Simulation summary

formula  case  theory  remark  Zn 1s binding energy shift in the initial-state approximation, relative to the Zn mean in the pristine film [eV]  initial-state contribution to the Zn 1s binding energy shift, referenced to the same atom with no defect present [eV]
amorphous InGaZnO4 of low density (5.24 g/cm³)  Zn atom (bonded to 4 O; 3.16 Å from the defect) at interstitial H (charge -1; as H on metal; nearest metals Ga at 1.6 Å, Zn at 3.1 Å, Zn at 3.2 Å, Ga at 3.2 Å and Zn at 3.3 Å)  r²SCAN  not checked against measurements; a learned potential made the glass; usually not the lowest form at this charge; without the cell's charged background, about 0.2 eV higher per unit of positive charge; with the core hole its sign may differ  -0.41  0.04